Q: What does TPSS give for CdMg$_{2}$Bi$_{2}$ (P$\bar{3}$m1, no. 164)?
A: The density of states within about 0.2 eV of the Fermi level is 0.262 states/eV per atom.

Q: What does PBE give for KAlNb$_{2}$O$_{6}$ (P4/mmm, no. 123) (cell parameters taken from KScNb$_{2}$O$_{6}$)?
A: The density of states within about 0.2 eV of the Fermi level is 0.209 states/eV per atom.

Task: estimate the WC result for Fe3Co3Pt2 (Pmmm).
Answer: density of states within about 0.2 eV of the Fermi level 1.061 states/eV per atom, spin polarisation near the Fermi level -42.80 % and largest spin moment on one atom 2.705 μB

Q: What does PBEsol give for CoAgSi$_{2}$ (Pmc2$_{1}$, no. 26) (-2% equibiaxial strain in (100))?
A: The density of states within about 0.2 eV of the Fermi level is 0.353 states/eV per atom and the energy relative to the unstrained cell is 4.920 meV/atom.

Q: What does rev-vdW-DF2 give for Ti$_{2}$WAl$_{5}$ (Pmm2, no. 25)?
A: The density of states within about 0.2 eV of the Fermi level is 0.570 states/eV per atom.

Task: estimate the LDA result for SrCaRu$_{2}$O$_{6}$ (I$\bar{4}$2m, no. 121) (at 12 GPa).
Answer: density of states within about 0.2 eV of the Fermi level 0.803 states/eV per atom, spin polarisation near the Fermi level -10.87 % and largest spin moment on one atom 0.524 μB

Task: estimate the PBEsol result for C49-TiSi$_{2}$ (+0.75% uniaxial strain parallel to [010]).
Answer: density of states within about 0.2 eV of the Fermi level 0.263 states/eV per atom, energy relative to the unstrained cell 0.375 meV/atom and uniaxial stress, positive in tension 1.386 GPa

Task: estimate the r2SCAN+rVV10 result for RuO$_{2}$ (I4$_{1}$/amd, no. 141).
Answer: density of states within about 0.2 eV of the Fermi level 0.617 states/eV per atom

Task: estimate the LDA result for MnFe3Pt2Pd2 (Pmmm) (+2.4% uniaxial strain along [100]).
Answer: density of states within about 0.2 eV of the Fermi level 1.269 states/eV per atom, spin polarisation near the Fermi level -31.10 % and largest spin moment on one atom 3.022 μB

Q: What does r2SCAN give for TiHfCN (R3m)?
A: The density of states within about 0.2 eV of the Fermi level is 0.294 states/eV per atom and the mean Fermi velocity is 6.783 10⁵ m/s.

Q: What does LDA give for TiNiAl$_{2}$ (Fm$\bar{3}$m, no. 225)?
A: The density of states within about 0.2 eV of the Fermi level is 1.046 states/eV per atom, the mean Fermi velocity is 2.064 10⁵ m/s and the largest spin moment on one atom is 0.000 μB.

Task: estimate the rev-vdW-DF2 result for SiSI$_{2}$ (C2/m, no. 12) (cell parameters taken from SiSeI$_{2}$).
Answer: density of states within about 0.2 eV of the Fermi level 0.440 states/eV per atom

Q: What does LDA give for TiWZn$_{6}$ (P4/mmm, no. 123) (+2% equibiaxial strain in (001))?
A: The density of states within about 0.2 eV of the Fermi level is 0.370 states/eV per atom, the energy relative to the unstrained cell is 7.003 meV/atom and the mean in-plane stress, positive in tension is 4.224 GPa.

Task: estimate the PBEsol result for Ti$_{2}$CSi (R$\bar{3}$m, no. 166).
Answer: density of states within about 0.2 eV of the Fermi level 0.461 states/eV per atom and mean Fermi velocity 4.079 10⁵ m/s

Task: estimate the PBEsol result for HfNb$_{3}$Si$_{3}$Ge (Pm, no. 6) (-0.5% uniaxial strain parallel to [010]).
Answer: density of states within about 0.2 eV of the Fermi level 0.552 states/eV per atom, energy relative to the unstrained cell 0.196 meV/atom and uniaxial stress, positive in tension -0.821 GPa

Task: estimate the PBE result for MnNbAs$_{2}$ (P$\bar{3}$m1, no. 164) (-2% equibiaxial strain in (0001)) (remark: doubtful: it relaxed to a cell whose proportions differ from the given one's by over 8%).
Answer: density of states within about 0.2 eV of the Fermi level 0.724 states/eV per atom, mean Fermi velocity 3.177 10⁵ m/s, spin polarisation near the Fermi level -35.70 %, largest spin moment on one atom 3.407 μB, energy relative to the unstrained cell 5.538 meV/atom and mean in-plane stress, positive in tension -2.176 GPa

Q: What does PBEsol give for YTaCu$_{2}$Si$_{4}$ (P4mm, no. 99) (+0.8% equibiaxial strain in (110))?
A: The density of states within about 0.2 eV of the Fermi level is 0.276 states/eV per atom, the energy relative to the unstrained cell is 1.607 meV/atom and the mean in-plane stress, positive in tension is 2.139 GPa.

Task: estimate the MS2 result for CuCoAl2 (I4/mmm).
Answer: density of states within about 0.2 eV of the Fermi level 0.477 states/eV per atom

Task: estimate the PBEsol result for WReS$_{4}$ (P$\bar{6}$m2, no. 187) (at 6 GPa).
Answer: density of states within about 0.2 eV of the Fermi level 0.484 states/eV per atom and largest spin moment on one atom 0.000 μB

Task: estimate the RPBE result for KBaFe$_{4}$As$_{4}$ (C2/m, no. 12).
Answer: density of states within about 0.2 eV of the Fermi level 0.724 states/eV per atom, spin polarisation near the Fermi level -20.19 % and largest spin moment on one atom 1.402 μB

Q: What does PBE give for HfWAlC (P$\bar{6}$m2, no. 187) (at 2 GPa)?
A: The density of states within about 0.2 eV of the Fermi level is 0.529 states/eV per atom.

Q: What does SCAN give for TaTiN$_{2}$ (Imm2, no. 44)?
A: The density of states within about 0.2 eV of the Fermi level is 0.658 states/eV per atom and the mean Fermi velocity is 2.496 10⁵ m/s.

Q: What does PBE give for CdS (P$\bar{6}$m2, no. 187) (remark: doubtful)?
A: The density of states within about 0.2 eV of the Fermi level is 0.135 states/eV per atom.

Task: estimate the PBEsol result for HfNb$_{2}$N$_{3}$ (I4/mmm, no. 139) (+1% uniaxial strain parallel to [001]).
Answer: density of states within about 0.2 eV of the Fermi level 0.364 states/eV per atom, energy relative to the unstrained cell 1.682 meV/atom and uniaxial stress, positive in tension 5.192 GPa

Q: What does r2SCAN+SOC give for SrZnOsO$_{4}$ (I4mm, no. 107) (at 6 GPa)?
A: The density of states within about 0.2 eV of the Fermi level is 0.389 states/eV per atom.

Task: estimate the PBE result for Nb$_{6}$PtPd (P4/mmm, no. 123).
Answer: density of states within about 0.2 eV of the Fermi level 1.012 states/eV per atom

Q: What does r2SCAN give for PbTiS$_{3}$ (Pm$\bar{3}$m, no. 221) (at 1.5 GPa)?
A: The density of states within about 0.2 eV of the Fermi level is 0.213 states/eV per atom.

Q: What does r2SCAN give for MnCoSb2As2 (Pm) (at 12 GPa)?
A: The density of states within about 0.2 eV of the Fermi level is 0.388 states/eV per atom, the spin polarisation near the Fermi level is -43.89 % and the largest spin moment on one atom is 2.177 μB.

Task: estimate the PBEsol result for ScTaN2 (P63/mmc) (+1.5% shear strain between [0001] and [1-100]).
Answer: density of states within about 0.2 eV of the Fermi level 0.019 states/eV per atom, energy relative to the unstrained cell 1.527 meV/atom and shear stress 3.086 GPa

Q: What does SCAN give for HfZrW2P4 (Pmm2) (-2.25% biaxial strain in the (010) plane, other dimensions held) (remark: doubtful)?
A: The density of states within about 0.2 eV of the Fermi level is 0.111 states/eV per atom.

Task: estimate the PBE result for Cr$_{3}$Si (Pm$\bar{3}$n, no. 223) (-1.2% equibiaxial strain in (111)).
Answer: density of states within about 0.2 eV of the Fermi level 0.703 states/eV per atom, energy relative to the unstrained cell 5.742 meV/atom and mean in-plane stress, positive in tension -6.120 GPa

Task: estimate the PBEsol result for SiSn (P3m1, no. 156).
Answer: density of states within about 0.2 eV of the Fermi level 0.147 states/eV per atom